Q: What does r²SCAN+rVV10 give for ScAlN₂(100) [wurtzite (11-20)] with a Sc₂O₂S(0001) overlayer?
A: The W_sep is 1.93 J/m2, the shortest interatomic distance across the interface is 1.80 Å and the interface dipole (ID) is -0.613 eV.

Task: estimate the r²SCAN+rVV10 result for CuGaSe₂(110) with a RbAu(110) overlayer.
Answer: W_sep 0.994 J/m2, shortest interatomic distance across the interface 2.44 Å and interface dipole (ID) -2.34 eV

Task: estimate the r²SCAN+rVV10 result for P42/mnm MgF2(110) on R-3 MgPdF6(21-3-2).
Answer: W_sep 0.844 J/m2, shortest interatomic distance across the interface 1.90 Å and interface dipole (ID) 0.245 eV

Task: estimate the r²SCAN+rVV10 result for La₂Si₂O₇(001) with an AlInN₂(100) [wurtzite (11-20)] overlayer.
Answer: W_sep 1.98 J/m2, shortest interatomic distance across the interface 1.72 Å and interface dipole (ID) 1.12 eV

Q: What does r²SCAN+rVV10 give for F-43m InAs(110) on Pm-3m BaZrO3(110)?
A: The W_sep is 1.15 J/m2, the shortest interatomic distance across the interface is 2.18 Å and the interface dipole (ID) is 1.24 eV.

Q: What does r²SCAN+rVV10 give for BaPbO₃(121) with a cubic ZrO₂(110) overlayer?
A: The W_sep is 2.00 J/m2, the shortest interatomic distance across the interface is 2.03 Å and the interface dipole (ID) is -0.637 eV.

Q: What does r²SCAN+rVV10 give for SnTe(110) with a ScAuSn(110) overlayer?
A: The W_sep is 1.63 J/m2, the shortest interatomic distance across the interface is 2.84 Å and the interface dipole (ID) is -0.0257 eV.

Task: estimate the r²SCAN+rVV10 result for Al(111) with a Sb(0001) overlayer.
Answer: W_sep 0.702 J/m2, shortest interatomic distance across the interface 2.80 Å and contact potential 0.0858 eV

Q: What does r²SCAN+rVV10 give for I4/mmm Bi2O2Se(112) on Pnma GeS(100)?
A: The W_sep is 0.432 J/m2, the shortest interatomic distance across the interface is 2.96 Å and the interface dipole (ID) is -0.237 eV.

Task: estimate the r²SCAN+rVV10 result for Nb₅Te₄(110) with a Ru(10-10) overlayer.
Answer: W_sep 2.58 J/m2, shortest interatomic distance across the interface 2.44 Å and contact potential 0.800 eV

Q: What does r²SCAN+rVV10 give for Pbca HfO2(010) on C2/c Y2MoO6(010)?
A: The W_sep is 3.05 J/m2, the shortest interatomic distance across the interface is 1.98 Å and the interface dipole (ID) is 0.454 eV.

Task: estimate the r²SCAN+rVV10 result for F-43m ZnS(110) on I41/amd HfSiO4(101).
Answer: W_sep 0.980 J/m2, shortest interatomic distance across the interface 2.02 Å and interface dipole (ID) 1.73 eV